the gas-phase dissociative ionization e⁻ + allyl → CH2CHCH + H⁺ + 2 e⁻ (parent molecule: allyl radical) was studied in CCSD(T)//ωB97X-D3(BJ) (remark: not checked against measurements), where its thermochemical reaction threshold ΔE(0 K) equals 18.26 eV.
the gas-phase ion-pair formation e⁻ + AlMeBr → AlMe⁺ + Br⁻ + e⁻ was studied in PBE0-D3(BJ)//ωB97X-D3(BJ) (remark: not checked against measurements), where its thermochemical reaction threshold ΔE(0 K) equals 7.47 eV.
the gas-phase DEA pathway of GeF4(NH3) with GeF4⁻ as the ionic fragment and NH3 as the neutral fragment was studied in r2SCAN-D4//ωB97X-D3(BJ) (remark: not checked against measurements), where its thermochemical reaction threshold ΔE(0 K) equals -0.78 eV.
the gas-phase dissociative electron attachment e⁻ + tBuNH2 → tBu⁻ + NH2 (parent molecule: tert-butylamine) was studied in B2GP-PLYP-D3(BJ)//ωB97X-D3(BJ) (remark: not checked against measurements), where its thermochemical reaction threshold ΔE(0 K) equals 3.63 eV.
the gas-phase ion-pair formation e⁻ + Ga(C5Me5)Me → GaMe⁺ + C5Me5⁻ + e⁻ was studied in ωB97M-V//ωB97X-D3(BJ) (remark: not checked against measurements), where its thermochemical reaction threshold ΔE(0 K) equals 7.57 eV.
the gas-phase ion-pair formation e⁻ + TaCl4(SMe) → TaCl3(SMe)⁺ + Cl⁻ + e⁻ was studied in ωB97M-V//ωB97X-D3(BJ) (remark: not checked against measurements), where its thermochemical reaction threshold ΔE(0 K) equals 6.96 eV.
the gas-phase dissociative electron attachment e⁻ + ScMe3 → ScMe2⁻ + CH3 was studied in ωB97M-V//ωB97X-D3(BJ) (remark: not checked against measurements), where its thermochemical reaction threshold ΔE(0 K) equals 2.20 eV.
Within ωB97M-V//ωB97X-D3(BJ), the gas-phase DEA pathway of Mo(CO)3(NH3) with Mo(CO)3⁻ as the ionic fragment and NH3 as the neutral fragment (remark: not checked against measurements) is found to have a thermochemical reaction threshold ΔE(0 K) of 0.17 eV.